First-principles data

Formula, System, Method, Remark, Thermochemical threshold at 0 K [eV]
"dissociative (e,2e) reaction of gas-phase YHCl2 leading to neutral YHCl and the Cl⁺ ion", -, CCSD(T)//ωB97X-D3(BJ), not checked against measurements, 18.29
gas-phase ion-pair formation e⁻ + iPrNH2 → NHiPr⁺ (rearranged) + H⁻ + e⁻, parent molecule: isopropylamine, r²SCAN-D4//ωB97X-D3(BJ), not checked against measurements, 8.25
gas-phase dissociative electron attachment e⁻ + GaMe(OEt) → GaMe + OEt⁻, -, r²SCAN-D4//ωB97X-D3(BJ), not checked against measurements, 0.84
gas-phase ion-pair formation e⁻ + SnMe2(CF3) → SnMe2⁺ + CF3⁻ + e⁻, -, PBE0-D3(BJ)//ωB97X-D3(BJ), not checked against measurements, 7.73
gas-phase dissociative electron attachment e⁻ + TaCl3(NEtMe) → TaCl2(NEtMe) + Cl⁻, -, r²SCAN-D4//ωB97X-D3(BJ), not checked against measurements; a ground state's spin is unsure, 1.15
dipolar dissociation (DD) channel e⁻ + FeO2 → O⁻ + [FeO]⁺ + e⁻ (gas phase), -, ωB97M-V//ωB97X-D3(BJ), "not checked against measurements; unsure, as CCSD(T) disagrees; a ground state's spin is unsure", 10.80
gas-phase dissociative ionization e⁻ + SeCl(OiPr) → SeCl + OiPr⁺ (rearranged) + 2 e⁻, -, ωB97M-V//ωB97X-D3(BJ), not checked against measurements, 7.92
ion-pair production in the gas phase (e + AlF3(C2H4) → C2H4⁺ + AlF3⁻ + e), -, ωB97M-V//ωB97X-D3(BJ), not checked against measurements, 10.12
gas-phase dissociative ionization e⁻ + BH3(NMe3) → BH2(NMe3) + H⁺ + 2 e⁻, -, r²SCAN-D4//ωB97X-D3(BJ), not checked against measurements, 17.72
electron-impact cracking of O3 gas to O2⁺ + O + 2e⁻, parent molecule: ozone, CCSD(T)//ωB97X-D3(BJ), -, 12.73
gas-phase dissociative ionization e⁻ + GeCp(OH) → Ge(OH)⁺ + Cp + 2 e⁻, -, B2GP-PLYP-D3(BJ)//ωB97X-D3(BJ), not checked against measurements, 9.74
the gas-phase dissociative electron attachment e⁻ + SiF(OMe)2 → SiF(OMe) + OCH3⁻, -, PBE0-D3(BJ)//ωB97X-D3(BJ), not checked against measurements, 1.39
neutral H-loss channel leading to rearranged BH2(PH3)⁻ in gas-phase DEA to BH3(PH3), -, r²SCAN-D4//ωB97X-D3(BJ), not checked against measurements, 1.02
the gas-phase dissociative ionization e⁻ + GaMe2(CH2tBu) → GaMe(CH2tBu) + CH3⁺ + 2 e⁻, -, B2GP-PLYP-D3(BJ)//ωB97X-D3(BJ), not checked against measurements, 12.92
the gas-phase dissociative electron attachment e⁻ + BMe(OMe)2 → B(OMe)2 + CH3⁻, -, CCSD(T)//ωB97X-D3(BJ), not checked against measurements, 4.45
gas-phase DEA reaction SiClI + e⁻ → SiI⁻ + Cl, -, r²SCAN-D4//ωB97X-D3(BJ), not checked against measurements, 2.65
dissociation of an isolated SF4Br molecule into SF3Br and F⁻ upon capture of a free electron, -, ωB97M-V//ωB97X-D3(BJ), "not checked against measurements; a species has a lower, rearranged form; the neutral has a lower form", -1.89
gas-phase dissociative ionization e⁻ + InMe2(OMe) → InMe2⁺ + OCH3 + 2 e⁻, -, PBE0-D3(BJ)//ωB97X-D3(BJ), not checked against measurements, 8.98
Rh⁺ + H + 2e⁻ channel of gas-phase RhH electron ionization, -, r²SCAN-D4//ωB97X-D3(BJ), not checked against measurements; an atom's spin-orbit lowering may be too small, 10.65
gas-phase dissociative ionization e⁻ + GaH(NMe2) → GaH + NMe2⁺ + 2 e⁻, -, r²SCAN-D4//ωB97X-D3(BJ), "not checked against measurements; a ground state's spin is unsure; the ion is taken intact, though it has a lower isomer", 10.31
gas-phase dissociative ionization e⁻ + SiMe2F(NHSiMe3) → SiMeF(NHSiMe3)⁺ + CH3 + 2 e⁻, -, PBE0-D3(BJ)//ωB97X-D3(BJ), not checked against measurements, 9.96
electron-impact cracking of Ti(NCO)4 gas to Ti(NCO)3⁺ + NCO + 2e⁻, -, B2GP-PLYP-D3(BJ)//ωB97X-D3(BJ), not checked against measurements, 12.47
gas-phase dissociative ionization e⁻ + GeMeCl2 → GeMeCl + Cl⁺ + 2 e⁻, -, ωB97M-V//ωB97X-D3(BJ), not checked against measurements, 15.56
HfCl(NH2)2⁻ + NH2 channel of dissociative attachment to HfCl(NH2)3 in the gas phase, -, CCSD(T)//ωB97X-D3(BJ), not checked against measurements, 3.85
the gas-phase dissociative ionization e⁻ + TaHF2 → TaF2⁺ + H + 2 e⁻, -, CCSD(T)//ωB97X-D3(BJ), not checked against measurements; a ground state's spin is unsure, 11.24
the gas-phase dissociative electron attachment e⁻ + MoCp2F → MoCpF⁻ + Cp, -, r²SCAN-D4//ωB97X-D3(BJ), not checked against measurements, 2.84
dipolar dissociation (DD) channel e⁻ + InHF → F⁻ + [InH]⁺ + e⁻ (gas phase), -, r²SCAN-D4//ωB97X-D3(BJ), not checked against measurements, 8.41
the gas-phase dissociative ionization e⁻ + TaCl5(SMe2) → TaCl4(SMe2)⁺ + Cl + 2 e⁻, -, ωB97M-V//ωB97X-D3(BJ), not checked against measurements, 10.27
gas-phase dissociative ionization e⁻ + NEt2 → CH3CH2NCH2⁺ + CH3 + 2 e⁻, parent molecule: diethylaminyl radical, B2GP-PLYP-D3(BJ)//ωB97X-D3(BJ), not checked against measurements, 9.78
the gas-phase dissociative electron attachment e⁻ + TeMeBr → TeMe⁻ + Br, -, CCSD(T)//ωB97X-D3(BJ), not checked against measurements, 0.45
the gas-phase dissociative electron attachment e⁻ + C4F10 → n-C3F7 + CF3⁻, parent molecule: decafluorobutane, ωB97M-V//ωB97X-D3(BJ), not checked against measurements, 2.10
electron-impact cracking of H2CN gas to HCN⁺ + H + 2e⁻, parent molecule: methaniminyl radical, B2GP-PLYP-D3(BJ)//ωB97X-D3(BJ), not checked against measurements, 14.54